Calculated properties

Compound & Space group & System & Theory & Remark & Result \\
\hline
chalcopyrite ZnGeSb$_{2}$ & I$\bar{4}$2d, #122 & neutral missing Zn atom (v$_{Zn}$), pure-element reservoirs, 32-atom supercell & r2SCAN+SOC & doubtful: it includes the strain energy of another functional's geometry & energy of formation 1.5 eV \\
(110) tetragonal ScV$_{4}$Ru$_{5}$ surface & P4/mmm, #123 & 8.5-Å-thick slab & HSE06 hybrid DFT & doubtful: it includes the strain energy of another functional's geometry & surface energy γ 2.3 J/m^2 \\
monoclinic In$_{3}$Ga$_{3}$SeTe$_{5}$ & Cm, #8 & two-dimensional (2D) nanosheet, 2 monolayers & HISS & - & theoretical band gap E$_{g}$ 2.1 eV \\
(11$\bar{2}$0) trigonal RhCo surface & P$\bar{3}$m1, #164 & 7.8-Å-thick slab & HISS & - & electronic density of states near the Fermi level (within about 0.2 eV) 0.236 states/eV per atom; degree of spin polarisation around E$_{F}$ -5.10 %; largest atomic spin magnetic moment 2.289 μB \\
monoclinic K$_{3}$NaAu$_{2}$As$_{2}$ & Pm, #6 & - & HSE06 hybrid DFT & - & lattice parameter a 6.091 Å; lattice parameter b 6.145 Å; unit cell dimension c 6.298 Å; mass density 4.984 g/cm3; mean nearest-neighbour (NN) spacing 2.899 Å; conventional unit cell angle β 104.8 deg \\
monoclinic Ga$_{6}$NP$_{2}$As$_{3}$ & Pm, #6 & In replacing Ga (In$_{Ga}$) (site 6 of 6), 1-in-12 replacement & r2SCAN meta-GGA & - & lattice parameter a 6.656 Å; lattice parameter b 3.868 Å; unit cell dimension c 9.413 Å; ⟨d⟩ from the doped site to its 4 NNs 2.506 Å; relative change in volume per atom 2.234 % \\
(110) tetragonal RuIr$_{2}$Co surface & P4/mmm, #123 & 7.5-Å-thick slab & DFT-LDA & - & electronic density of states near the Fermi level (within about 0.2 eV) 1.380 states/eV per atom; degree of spin polarisation around E$_{F}$ -10.65 %; largest atomic spin magnetic moment 1.135 μB \\
monoclinic Mn$_{3}$B$_{4}$ & C2/m, #12 & - & HISS & - & magnetic moment per atom 1.3 μB per atom \\